Calculated properties

With HSE12, we obtain for cubic NbPt$_2$ intermetallic in Fd$\bar{3}$m, #227 (on the lattice of NbCo2) a density of states within about 0.2 eV of the Fermi level of 0.673 states/eV per atom.
With r2SCAN, we obtain for cubic SrYAl$_4$ intermetallic in F$\bar{4}$3m, #216 (+0.5% biaxial strain in the (110) plane) a density of states within about 0.2 eV of the Fermi level of 0.542 states/eV per atom, an energy relative to the unstrained cell of 0.499 meV/atom and a mean in-plane stress, positive in tension of 0.717 GPa.